Crystal	Space group	Case	Functional	Result
RuPt4	R-3m, #166	-	r2SCAN	V_zz at the Ru nucleus 1.61 ×10²¹ V/m²; Ru NQCC (absolute value) 17.9 MHz; highest Ru NQR frequency 5.38 MHz
Li2Ti6O13	C2/m	Ti on Li's site	r2SCAN with HSE06 band edges	zero-phonon transition energy for hole capture by the q = +2 defect 2.37 eV; Franck-Condon shift d_FC for capture of a hole by a center of charge +2 0.94 eV; ⟨ħω⟩ (h⁺ capture, initial q = +2) 79 meV; classical activation barrier to radiationless hole capture at a centre of charge +2 0.55 eV; PL peak position for radiative hole capture by the +2 charge state 1.43 eV; emission FWHM at 300 K for hole capture in charge state +2 0.67 eV